Computed values

crystal; system; theory; result
gas-phase oxidative addition Mo(EtCp)2 + NH3 → MoH(EtCp)2(NH2); -; ωB97M-V//ωB97X-D3(BJ); "κ_Eckart (singlet path, highest TS, 100 °C) 3.2; κ_Eckart (singlet path, highest TS, 200 °C) 2; κ_Eckart (singlet path, highest TS, 300 °C) 1.6; κ_Eckart (singlet path, highest TS, 400 °C) 1.4"
gas-phase ligand-exchange reaction B(CH2CH3)(CH3)2 + Zn(C2H5)2 → B(CH2CH3)2(CH3) + Zn(C2H5)(CH3); -; ωB97M-V//ωB97X-D3(BJ); "Eckart tunnelling correction κ for the highest-energy TS at 100 °C 1; Eckart tunnelling correction κ for the highest-energy TS at 200 °C 1; Eckart tunnelling correction κ for the highest-energy TS at 300 °C 1; Eckart tunnelling correction κ for the highest-energy TS at 400 °C 1"
homogeneous gas-phase protolytic reaction between W(CH3)6 and HBr producing W(CH3)5Br and CH4; -; ωB97M-V//ωB97X-D3(BJ); "Eckart tunnelling correction κ for the highest-energy TS at 100 °C 1; Eckart tunnelling correction κ for the highest-energy TS at 200 °C 1; Eckart tunnelling correction κ for the highest-energy TS at 300 °C 1; Eckart tunnelling correction κ for the highest-energy TS at 400 °C 1"
gas-phase OA reaction Rh(acac)(cod) + SiH2Cl2 ⟶ Rh(SiH2Cl)Cl(acac)(cod); acac: acetylacetonate, cod: 1,5-cyclooctadiene; ωB97M-V//ωB97X-D3(BJ); "Eckart tunnelling correction κ for the highest-energy TS at 100 °C 1; Eckart tunnelling correction κ for the highest-energy TS at 200 °C 1; Eckart tunnelling correction κ for the highest-energy TS at 300 °C 1; Eckart tunnelling correction κ for the highest-energy TS at 400 °C 1"
homogeneous gas-phase protolytic reaction between SiBr2(OH)2 and H2O producing SiBr(OH)3 and HBr; -; ωB97M-V//ωB97X-D3(BJ); "Eckart tunnelling correction κ for the highest-energy TS at 100 °C 1; Eckart tunnelling correction κ for the highest-energy TS at 200 °C 1; Eckart tunnelling correction κ for the highest-energy TS at 300 °C 1; Eckart tunnelling correction κ for the highest-energy TS at 400 °C 1"
silyl-transfer reaction CoCl2 + SiHCl3 → Co(SiCl3)Cl + HCl in the gas phase; -; ωB97M-V//ωB97X-D3(BJ); "Eckart tunnelling correction κ for the highest-energy TS at 100 °C 1; Eckart tunnelling correction κ for the highest-energy TS at 200 °C 1; Eckart tunnelling correction κ for the highest-energy TS at 300 °C 1; Eckart tunnelling correction κ for the highest-energy TS at 400 °C 1"
oxidative addition IrCl(CO)2(g) + CH3OH(g) → IrH(CH3O)Cl(CO)2(g); -; ωB97M-V//ωB97X-D3(BJ); "Eckart tunnelling correction κ for the highest-energy TS at 100 °C 2.6; Eckart tunnelling correction κ for the highest-energy TS at 200 °C 1.8; Eckart tunnelling correction κ for the highest-energy TS at 300 °C 1.5; Eckart tunnelling correction κ for the highest-energy TS at 400 °C 1.3"
homogeneous gas-phase protolytic reaction between NbHF4 and H2 producing NbH2F3 and HF; -; ωB97M-V//ωB97X-D3(BJ); "Eckart tunnelling correction κ for the highest-energy TS at 100 °C 1; Eckart tunnelling correction κ for the highest-energy TS at 200 °C 1; Eckart tunnelling correction κ for the highest-energy TS at 300 °C 1; Eckart tunnelling correction κ for the highest-energy TS at 400 °C 1"
gas-phase ligand-exchange reaction SiH3F + BH3 → SiH4 + BH2F; -; ωB97M-V//ωB97X-D3(BJ); "Eckart tunnelling correction κ for the highest-energy TS at 100 °C 1.1; Eckart tunnelling correction κ for the highest-energy TS at 200 °C 1; Eckart tunnelling correction κ for the highest-energy TS at 300 °C 1; Eckart tunnelling correction κ for the highest-energy TS at 400 °C 1"
oxidative addition PtCl2(CO)2(g) + GeH4(g) → PtH(GeH3)Cl2(CO)2(g); -; ωB97M-V//ωB97X-D3(BJ); "Eckart tunnelling correction κ for the highest-energy TS at 100 °C 1; Eckart tunnelling correction κ for the highest-energy TS at 200 °C 1; Eckart tunnelling correction κ for the highest-energy TS at 300 °C 1; Eckart tunnelling correction κ for the highest-energy TS at 400 °C 1"
Pt(acac)2(g) + O(g) → Pt(CH3C(O)CHC(CH2)O)(acac)(g) + OH(g); acac: acetylacetonate; ωB97M-V//ωB97X-D3(BJ); "Eckart tunnelling correction κ for the highest-energy TS at 100 °C 4.7; Eckart tunnelling correction κ for the highest-energy TS at 200 °C 2.7; Eckart tunnelling correction κ for the highest-energy TS at 300 °C 2; Eckart tunnelling correction κ for the highest-energy TS at 400 °C 1.7"
homogeneous gas-phase protolytic reaction between Mo(CH2CHCH2)4 and HCOOH producing Mo(CH2CHCH2)3(HCOO) and CH3CHCH2; -; ωB97M-V//ωB97X-D3(BJ); "Eckart tunnelling correction κ for the highest-energy TS at 100 °C 4.1; Eckart tunnelling correction κ for the highest-energy TS at 200 °C 2.2; Eckart tunnelling correction κ for the highest-energy TS at 300 °C 1.7; Eckart tunnelling correction κ for the highest-energy TS at 400 °C 1.5"
the gas-phase silylation Ti(CH3CH(CH3)O)4 + Si2H6 → Ti(CH3CH(CH3)O)3(SiH3) + SiH3OCH(CH3)2; -; ωB97M-V//ωB97X-D3(BJ); "Eckart tunnelling correction κ for the highest-energy TS at 100 °C 1; Eckart tunnelling correction κ for the highest-energy TS at 200 °C 1; Eckart tunnelling correction κ for the highest-energy TS at 300 °C 1; Eckart tunnelling correction κ for the highest-energy TS at 400 °C 1"
gas-phase protolysis TaH3Cp2 + CH3C(O)OH → TaH3(CH3C(O)O)Cp + CpH; -; ωB97M-V//ωB97X-D3(BJ); "Eckart tunnelling correction κ for the highest-energy TS at 100 °C 5.9; Eckart tunnelling correction κ for the highest-energy TS at 200 °C 2.7; Eckart tunnelling correction κ for the highest-energy TS at 300 °C 1.9; Eckart tunnelling correction κ for the highest-energy TS at 400 °C 1.6"
gas-phase ligand exchange SiH2(CH3)(N(CH3)2) + BH3 → SiH3N(CH3)2 + BH2CH3; -; ωB97M-V//ωB97X-D3(BJ); "Eckart tunnelling correction κ for the highest-energy TS at 100 °C 1; Eckart tunnelling correction κ for the highest-energy TS at 200 °C 1; Eckart tunnelling correction κ for the highest-energy TS at 300 °C 1; Eckart tunnelling correction κ for the highest-energy TS at 400 °C 1"
bimolecular gas-phase insertion step SiCl2 + Pt(CH3)2(CO)2 → Pt(SiCl2CH3)(CH3)(CO)2; -; ωB97M-V//ωB97X-D3(BJ); "Eckart tunnelling correction κ for the highest-energy TS at 100 °C 1; Eckart tunnelling correction κ for the highest-energy TS at 200 °C 1; Eckart tunnelling correction κ for the highest-energy TS at 300 °C 1; Eckart tunnelling correction κ for the highest-energy TS at 400 °C 1"